Simulation summary

| Formula | Method | Density [g cm⁻³] | Energy relative to the most stable decomposition products [meV atom⁻¹] | Cohesion energy [eV per atom] |
|---|---|---|---|---|
| double perovskite Cs2NaLuCl6 | r²SCAN+rVV10 | 3.83 | -32 | 4.04 |